{"formula": "one Re atom on free-standing graphene with a single C vacancy whose 3 rim atoms are replaced by N", "xc": "rev-vdW-DF2 on r²SCAN+rVV10 geometries", "remark": "the same calculation in r2SCAN+rVV10 missed its lab check", "energy relative to an adatom on the pristine sheet (at the transition state for passing through) [eV]": -2.56}